DFT results

1. CPbTa2 [P63/mmc], (0001) surface plane: DFT-r2SCAN work function 4.62 eV
2. Os2Ru2Sn2TaY [P-4m2]: DFT-HSE06 calculated energy band gap 0.48 eV
3. HfO3Rb2 [Cmcm], (311) surface plane: DFT-r2SCAN (remark: perhaps lowered by a distortion) surface energy σ 0.54 J/m^2
4. Al6Cu3Y2Zn8 [R-3m]: DFT-r2SCAN phonon-limited resistivity at 300 K along the most conductive direction (r2SCAN) 11.44 μΩ·cm, ratio of the largest to the smallest principal resistivity calculated with r2SCAN 1.53, Ziman resistivity ρe-ph at T = 77 K (r²SCAN) 2.12 μΩ·cm, temperature coefficient of resistivity (TCR) due to electron-phonon scattering at 300 K, calculated with r2SCAN 0.372 % per K, Drude scattering time τ at 300 K 21.8 fs, unscreened plasma frequency ωp from the r²SCAN functional 3.89 eV
5. As2Ca3O6 [P21/c], (010) surface plane: DFT-r2SCAN surface energy σ 0.41 J/m^2
6. Ag4Ba3Sr3Te14 [P63/m], (10-11) surface plane: r2SCAN+rVV10 surface energy σ 0.50 J/m^2
7. Li2TaSbO6 [R3]: DFT-r2SCAN magnetic moment per atom 0.00 μ_B/atom
8. CuGeP3Si [Cm]: DFT-HSE06 calculated lowest direct bandgap 0.42 eV, density 3.83 g cm⁻³, formation energy ΔEcp relative to the most competing phases 8 meV atom⁻¹